LAK predicts that a neutral aluminum-on-silicon antisite (site 2 of 2) in AlSi₂TaO₈ in I-4m2 (vs. pure elements, 24 atoms/cell) (remark: doubtful: it includes the strain energy of another functional's geometry) has an E_f of 2.98 eV.

PBE+D3(BJ) gives a neutral selenium-on-sulfur antisite (site 3 of 7) in Mo₃VS₇Se in Cm (vs. pure elements, 24 atoms/cell) an E_f of 0.54 eV.